Calculated properties

The reaction MoCl5 → MoCl4* + Cl* at a full inhibitor layer of butylamine (bound by BuNH2 → C4H10N* + ½ H2; 5.9 per nm²), less one molecule per cell, on Mo(110) (clean surface) (1.54 nm² cell) was studied in optB88-vdW//r2SCAN+rVV10 (remark: not checked against measurements; the top may be a constrained point on the way into the layer), where its transition-state energy (relative to the separated reactants) equals -1.10 eV.
The reaction O-H* + Ru(EtCp)2 → O-Ru(EtCp)* + EtCpH (Ru(EtCp)2 = bis(ethylcyclopentadienyl)ruthenium) at a full inhibitor layer of acetic acid (bound by AcOH + OH* → C2H3O2* + H2O; 4.1 per nm²), less one molecule per cell, on amorphous TiO₂ film surface with an areal OH density of 4.1/nm² (1.46 nm² cell) was studied in optB88-vdW//r2SCAN+rVV10 (remark: not checked against measurements; an unconfirmed saddle; one patch of a glass that a learned potential made), where its transition-state energy (relative to the separated reactants) equals 0.71 eV, its activation barrier (from the adsorbed state) equals 2.10 eV and its shift of the transition-state energy by the inhibitor (inhibited less uninhibited surface, each at its best site) equals 0.68 eV.
The reaction N-H* + MoO2Cl2 → N-MoO2Cl* + HCl at a full inhibitor layer of pinacolborane (bound by HBpin + H* → BC6H12O2* + H2; 1.7 per nm²), less one molecule per cell, on a-Si₃N₄ slab terminated by NH₂ (4.3 nm⁻²) and NH (4.3 nm⁻²) (1.16 nm² cell) was studied in optB88-vdW//r2SCAN+rVV10 (remark: not checked against measurements; its edge-sharing tetrahedra may be unusually reactive; one patch of a glass that a learned potential made; the slab has a lower form), where its transition-state energy (relative to the separated reactants) equals -0.26 eV, its activation barrier (from the adsorbed state) equals 1.25 eV, its reaction energy (from the separated reactants to the adsorbed products) equals -0.65 eV and its reaction energy (from the separated reactants to the separated products) equals -0.13 eV.
The reaction O-H* + Hf(OtBu)4 → O-Hf(OtBu)3* + tBuOH (Hf(OtBu)4 = tetrakis(tert-butoxo)hafnium) at a full inhibitor layer of trimethoxy(propyl)silane (bound by Si(nPr)(OMe)3 + H* → SiC5H13O2* + CH4O; 2.8 per nm²) on amorphous SiO2 with 4.1 OH per nm² (1.45 nm² cell) was studied in rev-vdW-DF2//r2SCAN+rVV10 (remark: not checked against measurements; from a constrained structure, not a true saddle; one patch of a glass that a learned potential made; the slab has a lower form), where its transition-state energy (relative to the separated reactants) equals 4.27 eV and its activation barrier (from the adsorbed state) equals 5.06 eV.
The reaction [C4H4N]* + Hf(NMe2)4 → NMe2* + [C4H4N]Hf(NMe2)3 (Hf(NMe2)4 = tetrakis(dimethylamido)hafnium) at a full inhibitor layer of pyrrole (bound by pyrrole + OH* → C4H4N* + H2O; 3.3 per nm²), less one molecule per cell, on amorphous HfO2 with 6.7 OH per nm² (1.19 nm² cell) was studied in HSE06-D3(BJ)//r2SCAN+rVV10 (remark: not checked against measurements; from a constrained structure, not a true saddle; one patch of a glass that a learned potential made; the products lie above the transition state), where its transition-state energy (relative to the separated reactants) equals -0.52 eV.
The reaction HfCp(NMe2)3 → C11H22HfN3* + H* (by C-H scission; HfCp(NMe2)3 = (cyclopentadienyl)tris(dimethylamido)hafnium) at a full inhibitor layer of pyridine (bound by pyridine → pyridine*; 2.5 per nm²) on Ru(0001) (clean surface) (1.57 nm² cell) was studied in r2SCAN+rVV10 (remark: not checked against measurements; an unconfirmed saddle), where its transition-state energy (relative to the separated reactants) equals 0.13 eV, its activation barrier (from the adsorbed state) equals 1.13 eV and its shift of the transition-state energy by the inhibitor (inhibited less uninhibited surface, each at its best site) equals 3.18 eV.
The reaction SiCl4 → SiCl3* + Cl* on amorphous Al₂O₃ film surface with an areal OH density of 7.2/nm² (1.11 nm² cell) was studied in r2SCAN+rVV10 (remark: this method missed its lab check on barriers; a higher saddle may lie on the way; one patch of a glass that a learned potential made; other bonds change too; the slab has a lower form), where its transition-state energy (relative to the separated reactants) equals -0.72 eV.
Within rev-vdW-DF2//r2SCAN+rVV10, the reaction Mo(MeCp)(CO)2(NO) → O* + C8H7MoNO2* (Mo(MeCp)(CO)2(NO) = dicarbonyl(methylcyclopentadienyl)(nitrosyl)molybdenum) at a full inhibitor layer of acetic acid (bound by AcOH → C2H3O2* + ½ H2; 5.6 per nm²), less one molecule per cell, on clean (100) surface of TiN (1.78 nm² cell) (remark: not checked against measurements) is found to have a transition-state energy (relative to the separated reactants) of -0.33 eV and a shift of the transition-state energy by the inhibitor (inhibited less uninhibited surface, each at its best site) of 1.42 eV.
The reaction [C5H13O2Si]* + Ru(tmm)(CO)3 → [C5H13O2Si]Ru(tmm)(CO)2* + CO (Ru(tmm)(CO)3 = tricarbonyl(trimethylenemethane)ruthenium) at a full inhibitor layer of trimethoxy(propyl)silane (bound by Si(nPr)(OMe)3 + H* → SiC5H13O2* + CH4O; 2.0 per nm²), less one molecule per cell, on native oxide of tungsten, modeled as amorphous WO₃ with 4.1 OH per nm² (1.46 nm² cell) was studied in r2SCAN+rVV10 (remark: not checked against measurements; an unconfirmed saddle; one patch of a glass that a learned potential made), where its transition-state energy (relative to the separated reactants) equals 1.21 eV and its activation barrier (from the adsorbed state) equals 2.04 eV.
Within optB88-vdW//r2SCAN+rVV10, the reaction MoCl5 → MoCl4* + Cl* at a full inhibitor layer of butyl(dimethylamino)dimethylsilane (bound by SiMe2(nBu)(NMe2) → SiC8H20N* + ½ H2; 2.0 per nm²), less one molecule per cell, on W(110) (clean surface) (1.48 nm² cell) (remark: not checked against measurements; from a constrained structure, not a true saddle) is found to have a transition-state energy (relative to the separated reactants) of -5.80 eV and a shift of the transition-state energy by the inhibitor (inhibited less uninhibited surface, each at its best site) of 0.20 eV.
The reaction SiMe3(NMe2) → SiMe3* + NMe2* (with further changes of bonds; SiMe3(NMe2) = (dimethylamino)trimethylsilane) on bare C54-TiSi2(001) (1.57 nm² cell) was studied in RPBE//r2SCAN+rVV10 (remark: r2SCAN+rVV10 missed its lab check on barriers; the slab has a lower form), where its transition-state energy (relative to the separated reactants) equals 1.48 eV.
The reaction O-H* + HfCl4 → O-HfCl3* + HCl at a full inhibitor layer of butylphosphonic acid (bound by BuPO3H2 + OH* → PC4H10O3* + H2O; 4.5 per nm²), less one molecule per cell, on hydroxylated m-ZrO₂(-111), bridging OH coverage 4.5 nm⁻² (1.33 nm² cell) was studied in HSE06-D3(BJ)//r2SCAN+rVV10 (remark: not checked against measurements; from a constrained structure, not a true saddle; the reference layer relaxed to a lower form; the true top may be higher), where its transition-state energy (relative to the separated reactants) equals 0.03 eV, its activation barrier (from the adsorbed state) equals 0.68 eV and its shift of the transition-state energy by the inhibitor (inhibited less uninhibited surface, each at its best site) equals 2.84 eV.
Within r2SCAN+rVV10, the reaction P=O + HF → P(F)-OH of one molecule with one P=O bond in P2O5-SiO2 glass with an atomic ratio Si:P of 8:1 (model composition Si₃₂P₄O₇₄) (at one 1.45 Å bond picked for a low product, with the attacked P bonded to 4 O, and the double bond's O to 1 P) (remark: barely checked against measurements; the glass is a bond-switching model; probably about 0.2 eV too low, to judge by coupled cluster on molecules) is found to have a transition-state energy (relative to the free gas and the empty glass) of 0.28 eV and an activation barrier (from the molecule's lowest state beside the bond) of 1.02 eV.
Within rev-vdW-DF2//r2SCAN+rVV10, the reaction O-[C3H9Si]* + Ru(EtCp)2 → O-Ru(EtCp)* + [C3H9Si]EtCp (Ru(EtCp)2 = bis(ethylcyclopentadienyl)ruthenium) at a full inhibitor layer of (dimethylamino)trimethylsilane (bound by SiMe3(NMe2) + H* → SiC3H9* + C2H7N; 2.8 per nm²) on native copper oxide modeled as Cu₂O(100) with 5.6 bridging OH nm⁻² (1.43 nm² cell) (remark: not checked against measurements; from a constrained structure, not a true saddle) is found to have a transition-state energy (relative to the separated reactants) of 5.14 eV and an activation barrier (from the adsorbed state) of 5.77 eV.
The reaction Ru(EtCp)2 → C14H17Ru* + H* (by C-H scission; Ru(EtCp)2 = bis(ethylcyclopentadienyl)ruthenium) at a full inhibitor layer of butylamine (bound by BuNH2 → C4H10N* + ½ H2; 6.1 per nm²) on Cu(111) (clean surface) (1.48 nm² cell) was studied in rev-vdW-DF2//r2SCAN+rVV10 (remark: not checked against measurements; a surface atom is drawn up, over an unknown barrier; an inhibitor lifts off the surface, over an unknown barrier; from a constrained structure, not a true saddle; includes a rearrangement of the surface), where its transition-state energy (relative to the separated reactants) equals 2.63 eV, its activation barrier (from the adsorbed state) equals 2.99 eV and its shift of the transition-state energy by the inhibitor (inhibited less uninhibited surface, each at its best site) equals 2.29 eV.
The etch step Cl(g) → Cl (on the site's own Si), with the surface's Si-Si and Si-Si (the named bond) parted (the first reaction of Cl• near the Si-Si back bond of (*Si)2SiCl2; once the site has reacted with 1 Cl2) on Si(111), with one Cl on each top Si atom (1.15 nm² cell) was studied in RPBE//r2SCAN+rVV10 (remark: r2SCAN+rVV10 missed its lab check on barriers; an adsorbed atom starts beneath the surface; another bond may react more easily; includes the strain of a crowded layer; semilocal DFT tends to lower or remove radicals' barriers; without the halogen atom's spin-orbit coupling), where its transition-state energy (relative to the separated reactants) equals 0.33 eV.